Computed values

Formula; System; Method; Quadrupole coupling eQVzz/h of ²⁵Mg [MHz]; Field-gradient asymmetry η; Net spin on the atom (in its Voronoi cell) [electrons]; Net s spin on the atom (in its PAW sphere) [electrons]; Net p spin on the atom (in its PAW sphere) [electrons]
rock-salt magnesium monoxide; nearest-neighbor N_O–Va_Mg pair, charge -2, spin 1/2, about C4v symmetry, nucleus: Mg with 5 O at 2.05 to 2.18 Å and 1 N at 2.09 Å, 2.09 Å from the atom with the most spin, mean of 4 alike; hybrid DFT (HSE06); -6.18; 0.42; -0.001; -0.002; -0.001